First-principles data

When the random-alloy phase of GdAl0.625V0.375O3 [Pnma, no. 62] is calculated with r2SCAN+U, the site-averaged size of the atomic-sphere spin moment on gadolinium is 6.85 μ_B and the site-averaged size of the atomic-sphere spin moment on vanadium is 1.48 μ_B.